Simulation summary

At the r2SCAN level, BaCuF₆ [R-3m] shows a mean Bader charge (Ba) of 1.80 e, a mean Bader charge (Cu) of 1.81 e and a mean Bader charge (F) of -0.60 e.